Calculated properties

DFT-r2SCAN predicts that BC₂N(100) in Cm has a surface energy of 0.06 J/m^2.
r²SCAN+rVV10 predicts that the (001) surface plane of LiCa₂Cl₅ (lithium calcium chloride) in P1̄ has a surface energy of 0.12 J/m^2.